Simulation summary

CHCHCHCHCHCH on Mo(110) | optB88-vdW//rev-vdW-DF2 (remark: the same calculation in rev-vdW-DF2 missed its lab check) | formation energy (reference species: CH$_4$(g), H$_2$(g)) 3.86 eV
cyclo[C(CH3)N(CH3)SiN(CH3)] adsorbed on Ru(10-11) | RPBE//rev-vdW-DF2 (remark: the same calculation in rev-vdW-DF2 missed its lab check) | E$_{form}$ using CH$_4$, NH$_3$, SiH$_4$ and H$_2$ gases as references 3.90 eV
one N atom replacing one O atom in a-InGaZnO$_4$ at a reduced density of 5.53 g/cm³, O site with d(O–Ga) = 1.83 Å, d(O–Zn) = 1.98, 2.49 Å and d(O–In) = 2.16 Å in the defect-free cell, ε$_F$ at CBM, μ = ½E(N$_2$) and ½E(O$_2$) | HISS (remark: a learned potential made the glass; not checked against measurements, and a related check on crystals missed; one site in one model) | defect formation energy, q = +1 6.67 eV | defect formation energy, q = -1 3.80 eV
CH2COH adsorbed on Rh(111) | optB88-vdW//rev-vdW-DF2 (remark: the same calculation in rev-vdW-DF2 missed its lab check) | E$_{form}$ (ref. CH$_4$(g), H$_2$O(g), H$_2$(g)) 1.90 eV
an O vacancy near the interface of amorphous Al2O3 on amorphous InGaZn4O7, 2.6 Å into the amorphous InGaZn4O7 from interface 2, at a site bonded to 3 In, Fermi level at the VBM of amorphous InGaZn4O7, against O2 molecules | hybrid DFT (HSE06) (remark: one site in one model; not converged with the cell's size; a lower structure may be missing; not checked against measurements) | formation energy (q = +2) -1.26 eV